Calculated properties

PBE0-D3(BJ) run on gaseous Li(OEt) finished: Li-O bond length (central atom to ligand) = 1.583 Å, IAO net atomic charge on the central lithium atom = 0.93 e, Bader partial charge on the Li centre = 0.91 e
PBE0-D3(BJ)//ωB97X-D3(BJ) run on the gas-phase dissociation TaF2 → TaF + F (remark: not checked against measurements; a ground state's spin is unsure) finished: ΔE_diss(0 K) = 6.65 eV